DFT results

scalar-relativistic MP2 gives the isolated neutral Ne–Zn diatomic system (vs. Ecm, classical scattering on the repulsive part of V(r), lowest state found) (remark: not checked against measurements) a momentum-transfer cross section (at 100 eV) of 2.67 Å², a momentum-transfer cross section (at 300 eV) of 1.55 Å², a momentum-transfer cross section (at 1000 eV) of 0.722 Å² and a momentum-transfer cross section (at 3000 eV) of 0.331 Å².

r2SCAN+rVV10 predicts that a Pbcn HfO2 (100) slab in vacuum (6 cation layers) (4.9 × 5.7 × 5.2 Å cell setting, bare surfaces, lateral lattice parameters relaxed, areas from the unrelaxed slab) (remark: not checked against measurements) has an effective coordination number in cation layer 1 (counted from the surface, mean of both faces) of 4.6, an effective coordination number in cation layer 2 (counted from the surface, mean of both faces) of 6.0 and an effective coordination number in cation layer 3 (counted from the surface, mean of both faces) of 5.9.

harmonic transition-state theory on r2SCAN+rVV10//rev-vdW-DF2 predicts that dissociation of adsorbed Ru(cyclo[C(CH2CH2)CHCHCHCH]) into Ru* and cyclo[C(CH2CH2)CHCHCHCH]* on Ru(10-11) (remark: the same calculation in rev-vdW-DF2 missed its lab check on barriers; DFT didn't follow the whole path) has a log10 of the forward rate constant in s⁻¹ (200 °C) of -2.6, a log10 of the forward rate constant in s⁻¹ (300 °C) of 0.0, a log10 of the forward rate constant in s⁻¹ (400 °C) of 1.8 and a log10 of the backward rate constant in s⁻¹ (300 °C, per site at unit coverages) of -2.0.

RPBE//rev-vdW-DF2 predicts that an adlayer of CH2CHCH2 on Ni/Si-terminated NiSi(010) (axes b < a < c) (1.16 nm² cell) (remark: not checked against measurements) has a mean formation energy per adsorbate (0.9 per nm², against CH4(g) and H2(g)) of 2.73 eV, a mean formation energy per adsorbate (2.6 per nm², against CH4(g) and H2(g)) of 2.88 eV, a mean formation energy per adsorbate (3.5 per nm², against CH4(g) and H2(g)) of 3.19 eV, a mean formation energy per adsorbate (4.3 per nm², against CH4(g) and H2(g)) of 3.32 eV, a mean formation energy per adsorbate (5.2 per nm², against CH4(g) and H2(g)) of 3.59 eV and a mean formation energy per adsorbate (6.9 per nm², against CH4(g) and H2(g)) of 4.13 eV.

ωB97M-V//ωB97X-D3(BJ) predicts that the gas-phase DEA reaction FeF(CO) + e⁻ → Fe(CO)⁻ + F (remark: not checked against measurements; spin-contaminated) has a thermochemical threshold energy at 0 K of 4.84 eV.

hybrid DFT (HSE06) predicts that the As_{Si}-Zn_{Si} associate in c-Si (charge +1, spin 1, about C3v symmetry, nucleus: Zn with 3 Si at 2.43 to 2.44 Å and 1 As at 2.44 Å, part of the defect and with the most spin) (remark: the ground state is unsure; probably depends on the cell's size; the isotropic part lacks core polarization) has a principal ⁶⁷Zn hyperfine value (smallest in size) of -16.8 MHz, a principal ⁶⁷Zn hyperfine value (middle in size) of -16.8 MHz and a principal ⁶⁷Zn hyperfine value (largest in size) of -32.3 MHz.

ωB97M-V/SMD//B3LYP-D4 predicts that the aqueous cleavage of the Si-H bond of Si(NH2)3-H (a cluster model of hydrogen-rich nitride or polysilazane) by water (3 additional explicit water molecules, pure water, associative mechanism) (remark: this method missed its lab check) has a Gibbs energy of the third intermediate relative to the separated reactants (with the bond broken and a new group on the center, 25 °C) of -6.4 kJ/mol, a Gibbs energy of the fourth transition state relative to the separated reactants (H transfer, 25 °C) of -1.4 kJ/mol and a Gibbs energy of the product complex relative to the separated reactants (25 °C) of -102.5 kJ/mol.

rev-vdW-DF2 gives an ordered monolayer of the aminosilane C15H35NSi (O-H* + R-SiMe2(NMe2) → O-SiMe2R* + HNMe2, R = undecyl) on OH-terminated α-Al2O3(0001) with a bridging OH density of 15.3 nm⁻² (Γ = 2.04 molecules nm⁻², 2/cell) (remark: not checked against measurements) a reaction energy per molecule (from the uncoated surface and the gas, negative if favourable) of -0.98 eV and a reaction energy per area (from the uncoated surface and the gas, negative if favourable) of -2.0 eV/nm².